Simulation summary

BiSbSSe2 in P3m1 by optPBE-vdW => effective mass of electrons 0.14 m0
tetragonal BeO in P42/mnm by LDA => computed E_gap 7.37 eV; vs measured: BeO (P63mc): band gap = 10.5 eV (300 K, average over anisotropy)
ScRhNiCd in F-43m by HSE06 => frequency of the lowest Γ-point optical mode (negative values denote imaginary frequencies) 146.8 1/cm
tetragonal ordered InAs0.75Sb0.25 in P-4m2 by r2SCAN => E_form -0.34 eV/atom